compound  system  theory  remark  reaction energy with each species adsorbed separately [eV]
cleavage of surface-bound acetylacetonate into adsorbed CH₃C(O)CHC(CH₂)O and one hydrogen adatom on the (100) face of Rh  acac: acetylacetonate  RPBE//rev-vdW-DF2  not checked against measurements  -0.03